Ag7Cu2 (space group R-3), (10-11)-oriented surface, t_film = 8.3 Å
functional: vdW-DF2
density of states within about 0.2 eV of the Fermi level: 0.274 states/eV per atom

CaZn2AlSi (space group Imm2), (100)-oriented surface, t_film = 12.0 Å
functional: r2SCAN+D3(BJ)
density of states within about 0.2 eV of the Fermi level: 0.332 states/eV per atom

BaSrBiF2 (space group I4mm)
functional: DFT-LDA
density of states within about 0.2 eV of the Fermi level: 0.168 states/eV per atom

Ti3Zn2Ga (space group P4/mmm), (110)-oriented surface, t_film = 7.9 Å
functional: HSE
density of states within about 0.2 eV of the Fermi level: 0.829 states/eV per atom

In3Ga2Te5 (space group C2/m)
functional: r2SCAN-L
density of states within about 0.2 eV of the Fermi level: 0.392 states/eV per atom

Sc3GeTe2 (space group Fddd), (001)-oriented surface, t_film = 12.0 Å
functional: GGA-PBEsol
density of states within about 0.2 eV of the Fermi level: 0.626 states/eV per atom

Mg3HfNi4 (space group P4/mmm), (110)-oriented surface, t_film = 10.9 Å
functional: GAM
density of states within about 0.2 eV of the Fermi level: 0.638 states/eV per atom

AuAgSn2 (space group P2_1/m), (001)-oriented surface, t_film = 14.1 Å
functional: HSE
remark: doubtful
density of states within about 0.2 eV of the Fermi level: 0.317 states/eV per atom